DFT results

Formula; Symmetry; System; Method; Remark; Q at fixed vacancy concentration [eV]
MoP; P-6m2; Mg migration by the vacancy mechanism, on Mo's site, paired with a vacancy of Mo; PBEsol on r²SCAN geometries; "the same calculation in r2SCAN missed its lab check; a structure wasn't relaxed in its final electronic state; a saddle isn't fully relaxed"; 3.90
orthorhombic dinickel silicide (Ni2Si); Pnma; potassium diffusion via vacancies, Ni-substitutional, in a pair with V_Ni, axes chosen so that c > a > b; r²SCAN; "this method missed its lab check; an upper bound"; 1.02
hexagonal vanadium mononitride (VN); P-6m2; germanium diffusion via vacancies, substitutional on the N site, paired with V_N; optB86b-vdW on r²SCAN geometries; "the same calculation in r2SCAN missed its lab check; a structure wasn't relaxed in its final electronic state"; 3.09
cubic AlSc; Pm-3m; silver diffusion via vacancies, substitutional on the Al site, paired with V_Al; optB86b-vdW on r²SCAN geometries; "the same calculation in r2SCAN missed its lab check; the whole cell distorts, so it may depend on the cell's size; an upper bound"; 2.46